Simulation summary

Task: estimate the r2SCAN result for K₃NaW₂O₈ (C2/c).
Answer: energy offset between the first and second valence bands 0.00 eV

Task: estimate the r²SCAN+rVV10 result for Nb₃SBr₆Cl (P3m1).
Answer: energy offset between the first and second valence bands 0.00 eV

Q: What does r2SCAN give for Cu₃TaTeSe₂S (Cm)?
A: The energy offset between the first and second valence bands is 0.01 eV.

Task: estimate the r²SCAN+rVV10 result for Ag₂Hg₃US₆ (C2/m).
Answer: energy offset between the first and second valence bands 0.01 eV

Task: estimate the r2SCAN result for La₁₇Al₄Si₉N₃₃ (F-43m).
Answer: energy offset between the first and second valence bands 0.06 eV

Q: What does r²SCAN+rVV10 give for CsInSe₂ (C2/c)?
A: The energy offset between the first and second valence bands is 0.00 eV.

Q: What does r²SCAN+rVV10 give for C₄O₈N₈Cl₄ (P2₁/c)?
A: The energy offset between the first and second valence bands is 0.00 eV.

Q: What does r2SCAN give for Tl₂SrO₄ (Pnma)?
A: The energy offset between the first and second valence bands is 0.07 eV.